Calculated properties

Formula; Symmetry; System; Method; Remark; Result
yttrium aluminum garnet (Y₃Al₅O₁₂); -; In_Y; DD-RSH-CAM; "a charge may not be stable; the host's gap may be too wide"; "(1+/0) level relative to the valence band maximum 1.76 eV; (1+/0) level's depth below the conduction band minimum 6.33 eV"
aqueous cleavage of the Si-O bond of Si(CH2Cl)(OH)2-OSiH3 (a cluster model of a low-k film or a silane's monolayer) by water; -; neat H₂O, associative path, 3 added explicit H₂O; PBE0-D3(BJ)/SMD//B3LYP-D4; "this method missed its lab check; the change with temperature is unreliable"; "log₁₀(k_TST/s⁻¹) per bond (pure H₂O, 80 °C) -1.4; log₁₀(k_TST/s⁻¹) per bond (pure H₂O, 160 °C) -0.6"
reaction SiCl₃(NCO)(g) + e⁻ → SiCl₂(NCO)⁺(g) + Cl⁻(g) + e⁻; -; -; r2SCAN-D4//ωB97X-D3(BJ); not checked against measurements; thermodynamic threshold (T = 0 K) 8.80 eV
adsorbed H₂O on bare Nb(110); -; coverage 0.81 per nm², reacted: split into OH (on Nb) and H (on Nb), 1 O-H bond opened; r2SCAN+rVV10; "this method missed its lab check; other products may be lower"; adsorption energy of the reacted state relative to the gas-phase molecule (negative if exothermic) -3.32 eV
NiAl(110) (clean surface); -; N atom (bonded to H and 2 C, and to Al of the surface) of intact adsorbed HNEtMe, surface coverage 1.08 nm⁻²; r2SCAN ΔSCF on r2SCAN+rVV10 geometries; not checked against measurements; "core-level N 1s binding-energy shift (relative to N bonded to H and 2 C in gaseous HNEtMe, after adding the adsorbate-free surface's work function) 0.37 eV; initial-state part of the N 1s shift (relative to N bonded to H and 2 C in gaseous HNEtMe, after adding the adsorbate-free surface's work function) 2.97 eV; final-state (screening) part of the N 1s shift (relative to N bonded to H and 2 C in gaseous HNEtMe, after adding the adsorbate-free surface's work function) -2.60 eV"
reactant complex of the gas-phase abstraction Ru(chd)(CO)3 + CH3 → Ru(cyclo[CH2CHCHCHCHCH])(CO)3 + CH4; -; "doublet; chd: 1,3-cyclohexadiene"; ωB97X-D3(BJ); -; "carbon–hydrogen distance for the bond that the reaction cleaves 1.10 Å; Mayer bond order of the C–H bond broken in the reaction 0.94; distance between the C and H atoms that become bonded in the reaction 3.64 Å; Mayer bond order (MBO) of the C–H bond created during the reaction 0.00"
SiF₂I₂ adsorbed on the silicon-terminated (021) face of the C49 polymorph of TiSi₂ (a axis shortest, b axis longest); -; -; r2SCAN+rVV10//rev-vdW-DF2; the same calculation in rev-vdW-DF2 missed its lab check; "energy of adsorption (negative = exothermic) -0.45 eV; ΔE_form (ref. HF(g), SiH₄(g), HI(g), H₂(g)) -4.44 eV"
sinoite (disilicon dinitride oxide); -; (O_N–Hᵢ) defect complex, charge 0, C1 symmetry, local vibrational mode: the highest of 2, mainly a stretch of Si-H; DFT-r2SCAN; -; "mode frequency (harmonic) 2362 cm⁻¹; ω_harm (defect H → D) 1697 cm⁻¹; harmonic frequency with one ²⁸Si atom 1.46 Å from the defect's H replaced by ³⁰Si 2360 cm⁻¹"
tetragonal (P42/nmc) HfO2 with Si on 12.5% of the cation sites, with the dopants filling adjacent cation planes in turn, normal to the polar phase's c axis; -; stress-free, Hf28Si4O64 cell; r2SCAN+rVV10; "this method missed its lab check; the tetragonal cell is distorted, and is tetragonal only on average"; "tr(ε^S)/3 (static, relative) 27.5; ε_min^S (static, smallest principal value) 17.3; intermediate principal static κ at fixed strain 32.3; largest principal static εr at constant strain 32.8"
isolated neutral Rb–Ta diatomic system; -; minimum-energy electronic state among those found; scalar-relativistic r2SCAN; -; "ΔE from the lowest to the next-lowest electronic configuration found at R = 0.45 Å 0.56 eV; ΔE from the lowest to the next-lowest electronic configuration found at R = 0.5 Å 0.98 eV; ΔE from the lowest to the next-lowest electronic configuration found at R = 0.6 Å 0.90 eV; ΔE from the lowest to the next-lowest electronic configuration found at R = 0.7 Å 0.86 eV; ΔE from the lowest to the next-lowest electronic configuration found at R = 0.8 Å 0.82 eV; ΔE from the lowest to the next-lowest electronic configuration found at R = 0.9 Å 0.81 eV"
a free-standing (110) film of 8 cation layers cut from polar orthorhombic (Pca21) HfO2; -; polar axis c, with 2 × (O replaced by 2 F) on each face per 36 Å² cell; one-shot HSE06 on r2SCAN+rVV10 orbitals and geometries; "this method missed its lab check; the k-mesh can miss a band edge"; IP (bulk VBM, average of both sides) 10.48 eV
amorphous In-Zn-O with In:Zn = 1:3; -; In atom (bonded to 6 O at 2.11 to 2.29 Å), no defects, quench #4; LAK on r2SCAN geometries; "such values missed their lab check, which had only other elements; a learned potential made the glass"; ¹¹⁵In NQCC (C_Q) 139 MHz
an extra Ti atom in amorphous Ru80P20; -; relaxed from the largest voids, mean over sites; RPBE on r2SCAN geometries; "not checked against measurements; a learned potential made the glass; other atoms move most in some hops"; E_sol at the TS of the minimum-barrier hop (vs. bulk Ti) 0.64 eV
the reaction EtCpH* → (EtCp)* + H* on Ni(111); -; EtCpH: 1-ethylcyclopentadiene; harmonic transition-state theory on r2SCAN+rVV10//rev-vdW-DF2; the same calculation in rev-vdW-DF2 missed its lab check on barriers; "log10 kf(200 °C) in s⁻¹ 11.4; log10 kf(300 °C) in s⁻¹ 11.8; log10 kf(400 °C) in s⁻¹ 12.0; log10(k_rev/s⁻¹) at 300 °C, per site at unit coverages 5.2; log10 of the reaction probability per incident gas molecule at 300 °C 0.0"
gaseous ZrBr; -; name: zirconium monobromide; CCSD(T)//ωB97X-D3(BJ); "not checked against measurements; a ground state's spin is unsure"; "IE_ad 6.45 eV; VEA 1.29 eV; EA_adiab 1.35 eV"
P substituting for Al at the metastable form of the coincidence interface of IrAl(110) with O-terminated α-quartz SiO2(0001); -; one solute atom per 1.27 nm², matched at 10:6 surface cells, rotated by 0°, SiO2 strained by 1.4% and -0.6%; RPBE; "the same calculation in r2SCAN missed its lab check; an idealized interface, with no sites tried inside the SiO2; the partner has distorted; the clean interface may be only metastable; the conductor would break within itself first; the fracture surfaces are metastable; the bare oxygen-rich face may have a lower form"; ΔW_sep per solute atom (Rice-Wang), solute on the IrAl fracture surface, negative for embrittlement -2.01 eV
O-doped wurtzite Al₀.₇₅Sc₀.₂₅N with O on 6.25% of anion sites and charge-compensating vacancies on 2.08% of cation sites; -; relaxed lattice parameters and positions (zero stress), one Al₃₅Sc₁₂N₄₅O₃ SQS, no configurational averaging; DFT-r2SCAN; -; "clamped static relative permittivity perpendicular to the c axis 8.89; low-frequency dielectric constant for E ∥ c, clamped cell 11.54"
zinc blende Ga0.75Sc0.25N with Gd on 16.7% of the cation sites; -; stress-free, one quasi-random Ga28Sc12Gd8N48 cell; r2SCAN+rVV10; not checked against measurements; lattice constant a 4.716 Å
a-SiO₂ (4.1 OH/nm²); -; "reaction [C4H7O2]* + Mo(CO)6 → [C4H7O2]Mo(CO)5* + CO at a full inhibitor layer of butanoic acid (bound by nPrCOOH + OH* → C4H7O2* + H2O; 3.4 per nm²), 1.45 nm² surface unit cell, gas-phase pressure of 10 Pa"; transition-state theory on optB88-vdW//r2SCAN+rVV10; "not checked against measurements; an unconfirmed saddle; one patch of a glass that a learned potential made; the slab has a lower form; with estimated vibrations"; "Arrhenius parameter Ea for the rate constant from the adsorbed state at 250 °C 0.85 eV; lg(k/s⁻¹) for the reaction starting from the adsorbed state, 250 °C 4.6; log kb (base 10, backward reaction, s⁻¹) at 250 °C 11.6; base-10 logarithm of the reactive sticking coefficient, 250 °C -5.8"
InGaZnO4; P2/m; F on O's site next to Mg on Zn's site, Ga and Zn ordered in rows, charge +1, on the O site with 1 Zn at 1.98 Å and 3 In at 2.15 to 2.17 Å, atom: O with 2 Ga at 1.89 Å, 1 Mg at 1.95 Å and 1 Zn at 2.40 Å, 2.0 Å from the defect; r2SCAN ΔSCF; such values missed their lab check; "O 1s core-level shift relative to the same site in the perfect crystal 0.24 eV; O 1s BE shift referenced to the mean over O sites in the pristine host 0.51 eV; initial-state component of the oxygen 1s XPS chemical shift, referenced to the same crystallographic site in the defect-free host 0.05 eV; final-state contribution to the O 1s core-level shift relative to the same site in the perfect crystal 0.19 eV"
amorphous In-Ga-Zn oxide (In:Ga:Zn = 1:3:6); -; "O atom (neighbours Zn at 1.91 Å (which has 3 O), Ga at 1.93 Å (4 O), Zn at 1.99 Å (4 O), Zn at 2.17 Å (4 O); 2.67 Å from the defect) at an O vacancy (charge 0; the missing O was bonded to 1 Ga and 3 Zn; nearest metals Zn at 1.5 Å, Ga at 1.5 Å, Zn at 2.0 Å, Zn at 2.3 Å and Zn at 3.4 Å)"; r2SCAN with a full core hole; "such values missed their lab check; a learned potential made the glass"; "oxygen K-edge absorption threshold shift ΔE relative to the same atom in the absence of the defect -0.23 eV; O K-edge XAS spectral centroid relative to that of the same atom in the absence of the defect -0.11 eV"
rhombohedral perovskite lanthanum aluminium oxide; -; C_Al; r2SCAN with HSE06 band edges; "such peaks were too low in GaN; this method missed its lab check on levels"; emission peak energy for radiative hole capture in charge state 0 2.11 eV
the gas-phase dissociation SiCl2(OSiH3) → SiCl(OSiH3) + Cl; -; -; PBE0-D3(BJ)//ωB97X-D3(BJ); not checked against measurements; bond dissociation energy at 0 K 2.93 eV
thermally driven atomic layer deposition of RhSi on RhSi(011) (MnP prototype, b < a < c, Si termination) with the [Rh(η5-C5H5)(C2H4)2] half-cycle followed by the SiH₄ half-cycle; -; doses: 10 Pa for 2 s then 100 Pa for 10 s, with 5 s purges; a mean-field microkinetic model on r2SCAN+rVV10//rev-vdW-DF2 (worse than guessing on published processes); "this model missed its lab check; the model has no sink for the precursor's carbon, so any that stays limits growth; no growth of RhSi, with solid SiC favoured; that may be false, as this functional puts deposition too far uphill"; "net number of Rh atoms deposited per unit area per cycle at 100 °C 0.00 atoms/nm²; net number of Si atoms deposited per unit area per cycle at 100 °C 0.00 atoms/nm²; net number of Rh atoms deposited per unit area per cycle at 200 °C 0.00 atoms/nm²; net number of Si atoms deposited per unit area per cycle at 200 °C 0.00 atoms/nm²; net number of Rh atoms deposited per unit area per cycle at 300 °C 0.14 atoms/nm²; net number of Si atoms deposited per unit area per cycle at 300 °C 0.18 atoms/nm²"
slab of Si₀.₅Ge₀.₅(100)-(2×1) with one Cl at each end of every surface dimer; -; one impact of a neutral 50 eV Ar atom, incident along the normal, aimed at a point 0.1 Å from the middle of the widest gap between the top atoms, on a line that passes 1.85 Å from Ge 1.2 Å below the top and 0.23 Å from Ge 2.5 Å below the top, slab at 0 K, at the moment of the greatest force on the projectile; r2SCAN+rVV10 on r2SCAN geometries; "not checked against measurements; one trajectory, not a mean"; potential energy with respect to the substrate at rest and the projectile at infinite separation 34.01 eV
gas-phase ion-pair formation e⁻ + SnMe(OMe)2 → SnMe(OMe)⁻ + OCH3⁺ (rearranged) + e⁻; -; -; PBE0-D3(BJ)//ωB97X-D3(BJ); not checked against measurements; thermodynamic threshold (T = 0 K) 8.38 eV
Mg replacing Al at the 180° (10-10) DW in wurtzite-phase AlN; -; zigzag IDB* held planar during migration, -2% biaxial strain normal to the polar axis, one defect in charge state -1 per 92 Å² of boundary; LDA on r2SCAN+rVV10 geometries; not checked against measurements; clean-wall barrier for an equal wall area 3.702 eV
the gas-phase dissociation IrCp(PMe3) → Ir(PMe3) + Cp; -; -; r2SCAN-D4//ωB97X-D3(BJ); not checked against measurements; bond dissociation energy at 0 K 3.15 eV
reaction GaHBr(g) + e⁻ → GaBr⁺(g) + H⁻(g) + e⁻; -; -; PBE0-D3(BJ)//ωB97X-D3(BJ); not checked against measurements; thermodynamic threshold (T = 0 K) 9.93 eV
Pt_Si in WSi₂(112) (tetragonal phase, Si termination, depth 0.5 Å); -; -; r2SCAN+rVV10 on rescaled rev-vdW-DF2 geometries; the same calculation in rev-vdW-DF2 missed its lab check on pure metals; "reaction energy ΔE for host + Pt(s) → Pt-substituted host + Si(s) -0.48 eV; segregation energy E_seg with respect to the same type of site at a depth of 4.4 Å (negative if this site is favoured) -2.59 eV"
hydrogen interstitial near the heterointerface of an amorphous Al₂O₃ film on amorphous InGaZnO₄; -; on the a-InGaZnO₄ side, 2.2 Å from interface 2, bonds: 1 O at charge +1, 1 In at charge -1; TASK; "one site in one model; shallow levels aren't counted"; charge state stable throughout the band gap of amorphous InGaZnO₄ 1 e
Mg-substituted polar orthorhombic HfO₂ with Mg on 3.12% of cation sites and 1.56% of the O sites vacant to compensate it; -; (001) layer under equibiaxial strain of -2%, one Hf₃₁MgO₆₃ special quasi-random cell, domain-wall-free switching through Pbcm with oxygen displaced across the cation layers; r2SCAN+rVV10; not checked against measurements; "activation barrier for ferroelectric switching 141.7 meV per formula unit; ΔE between final and initial polarization states, E_final − E_initial, with dopants kept on their original sites -0.1 meV per formula unit; c-axis spontaneous polarization, half the polarization change on switching 65.7 μC/cm²"